First-principles data

Crystal & Symmetry & Method & Remark & Result \\
\hline
BaFeSn3 & I4mm & r2SCAN & - & states at Fermi level with spin-orbit coupling 0.33 per eV per atom \\
C$_{14}$H$_{34}$N$_{12}$O$_{12}$S$_4$ & P$\bar{1}$ & HSE06 & - & calculated band gap 5.13 eV \\
Sc6Rh5Ir & Cmmm & r2SCAN & - & absorption of a small sphere in water (400 to 700 nm) 23 μm²/μm³; absorption of a small sphere in water (700 to 1350 nm) 5.1 μm²/μm³ \\
Ga$_5$CoLu & P4/mmm & r2SCAN & - & electrons per atom (filled shells, Lu 5d) 2.7; band centre from the Fermi level (filled shells, Lu 5d) -3.27 eV; electrons per atom (filled shells, Lu 4f) 14; band centre from the Fermi level (filled shells, Lu 4f) -4.95 eV; electrons per atom (filled shells, Co 3d) 8.0; band centre from the Fermi level (filled shells, Co 3d) -1.88 eV \\
CuScSi & Pnma & r2SCAN & - & quadrupole coupling size (Cu) 7.35 MHz; highest NQR line (Cu) 4.07 MHz; field gradient Vzz (Si) 2.52 ×10²¹ V/m²; field gradient's asymmetry (Si) 0.20 \\
AlCuRhNi & F$\bar{4}$3m & r2SCAN & metallic, and in good metals electrons carry most of the heat & bulk over shear modulus 2.60; longitudinal sound speed 5.93 km/s; transverse sound speed 2.99 km/s; mean sound speed 3.35 km/s; Debye temperature 434 K; minimum lattice thermal conductivity 1.3 W/(m K) \\
Al$_{16}$Ir$_7$Ca$_6$ & Fm$\bar{3}$m & r2SCAN & - & mean Bader basin volume (Ca) 13.7 Å³; mean Bader basin volume (Ir) 38.2 Å³; mean Bader basin volume (Al) 8.8 Å³ \\
Ga$_3$CuAs$_2$Te$_2$ & P$\bar{4}$m2 & r²SCAN+rVV10 shifted to the HSE06 gap & - & calculated onset above band gap 0.08 eV; onset of direct absorption at 10 per μm 1.98 eV; direct absorption at 589 nm 12 per μm; efficiency of an ideal solar cell 0.5 μm thick by direct absorption 27.6 % \\
CoZnAg$_2$F$_6$ & P2$_1$/c & HSE06 & - & sizes of the largest moments within atomic spheres (Co) 2.66 μB \\
GaHgRbF$_6$ & P312 & r2SCAN & - & volume 18.2 Å³ per atom \\
InLa & Cmcm & r2SCAN & - & states at the Fermi level 0.42 per eV per atom \\
TiTaCo2Ir2Zn2 & P-4m2 & r2SCAN & - & electrons per atom (filled shells, Ti 3d) 2.9; band centre from the Fermi level (filled shells, Ti 3d) -2.42 eV; electrons per atom (filled shells, Ta 5d) 4.1; band centre from the Fermi level (filled shells, Ta 5d) -3.31 eV; electrons per atom (filled shells, Co 3d) 7.9; band centre from the Fermi level (filled shells, Co 3d) -2.02 eV \\